In₃O₄ (space group Fd-3m)
functional: r2SCAN+rVV10
cell volume per atom: 14 A^3/atom

Sn₄Ta₃Zr₃ (space group Amm2)
functional: PET-OMat-S (machine-learned potential)
heat of formation: -0.1 eV per atom